First-principles data

At the r2SCAN meta-GGA level, an O atom (bonded to 1 In, 1 Ga and 2 Zn; 3.38 Å from the defect) at an O vacancy holding two H (charge 0; as two H on metals; the missing O was bonded to 2 In, 1 Ga and 1 Zn; nearest metals Ga at 1.7 Å, Zn at 2.1 Å, In at 2.5 Å, In at 2.8 Å and Ga at 2.9 Å) in amorphous InGaZnO$_4$ with a low mass density of 5.53 g cm⁻³ (remark: such values missed their lab check; a learned potential made the glass) shows a ¹⁷O quadrupole coupling constant (C_Q) of 3.73 MHz and an EFG tensor asymmetry of 0.73.